Calculated properties

- aluminum arsenide: DFT (PBEsol) ΔEf -0.44 eV/atom [observed: formation enthalpy -116.3 kJ/mol (cubic, 298 K)]
- orthorhombic Te2 Ti1 Zr2 in Cmcm, no. 63: r²SCAN+D3(BJ) ΔEf -0.75 eV/atom